{"formula": "monoclinic (P21/c) Hf0.5Zr0.5O2 with La on 9.38% of the cation sites and P on 9.38% of the cation sites", "case": "stress-free, one quasi-random Hf13Zr13La3P3O64 cell", "xc": "r2SCAN+rVV10", "effective coordination number of La": 6.0, "mean bond length of La [Å]": 2.344, "effective coordination number of Hf": 6.1, "mean bond length of Hf [Å]": 2.112, "effective coordination number of Zr": 6.2, "mean bond length of Zr [Å]": 2.132}